DFT results

| compound | symmetry | system | functional | avg. NN distance r$_{NN}$ [Å] | vertical distance between the film's topmost and bottommost nuclei [Å] | shortest interatomic contact [Å] |
|---|---|---|---|---|---|---|
| TiZrN(010) slab | #65 | 3.8-Å-thick slab | DFT-PBE | 2.115 | 2.887 | 2.084 |